Calculated properties

Calculations on Ti2TaIr [Ama2] with r²SCAN (remark: metallic, and in good metals electrons carry most of the heat) yield a B/G ratio of 2.67, a longitudinal sound velocity v_L of 5.03 km/s, a transverse sound velocity of 2.52 km/s, a mean acoustic wave velocity of 2.82 km/s, a Debye temperature of 334 K and a minimum lattice contribution to the thermal conductivity of 0.88 W/mK. With r2SCAN+rVV10, we obtain for C32H30S2 [P-1, No. 2] an average partial charge on carbon by Bader partitioning of -0.05 e, an average partial charge on hydrogen by Bader partitioning of 0.05 e and an average partial charge on sulfur by Bader partitioning of 0.05 e. Calculations on AgHf2S4 [Fd-3m] with r²SCAN yield a silver 4d density of states at the Fermi energy per eV per silver atom of 0.025, a hafnium 5d density of states at the Fermi energy per eV per hafnium atom of 1.26 and a sulfur 3p density of states at the Fermi energy per eV per sulfur atom of 0.088. Calculations on Rb3NbF6 [P-1] with HSE06 yield a computed bandgap of 2.40 eV. With r²SCAN, we obtain for L12 Mn3Sb [Pm-3m, No. 221] a μ_0M_s of 0.57 T and a spin polarisation at the Fermi level of -49 %. With r2SCAN + spin-orbit coupling, we obtain for BaRb2Se4Zn2 [C2/m, No. 12] a valence-band spin splitting Δ_v of 0.00 meV, a valence-band spin-splitting constant of 0.00 eV Å, a conduction-band spin splitting Δ_c of 0.00 meV and a spin-splitting strength α in the conduction band of 0.00 eV Å. Calculations on Bi2Pd4Pt [C2/m, No. 12] with r²SCAN yield a reflectivity at 450 nm of 56 %, a reflectivity at 550 nm of 59 %, a reflectivity at 633 nm of 60 % and a reflectivity at 650 nm of 61 %. With r²SCAN, we obtain for In2NiRu [P4/mmm, No. 123] an average volume per atom of 15.8 Å³/atom. Calculations on Al3Ga3Mg2 [Pmmm, No. 47] with r²SCAN yield a modulus of rigidity of 25.3 GPa, an elastic modulus (E) of 67.1 GPa, a Poisson's ratio ν of 0.33, a theoretical density of 4.05 g/cm3, a bulk modulus of 63.6 GPa and a universal anisotropy of 0.21. With r²SCAN, we obtain for Li4MgO6Po [C2, No. 5] an average volume per atom of 9.7 Å³/atom. Calculations on Ba5F20Nb3O3 [P63/m, No. 176] with r²SCAN yield a ΔE_f of -3.68 eV per atom. Calculations on CaF6Ga [Fm-3m, No. 225] with r²SCAN yield a ΔE_f of -2.90 eV per atom.